First-principles data

Calculations on LiNa3Cs4Si2O8 (P1, no. 1) with DFT (PBE) (remark: doubtful: the cell and its end members may not have kept one structure) yield a mixing energy relative to Cs2Li2SiO4 and Cs2Na2SiO4 in the P-1 structure of 7.515 meV atom⁻¹.